DFT results

Crystal & Space group & Functional & N(EF) with SOC [per eV per atom] \\
\hline
SrHfPd2 & P4/mmm & r2SCAN & 0.54 \\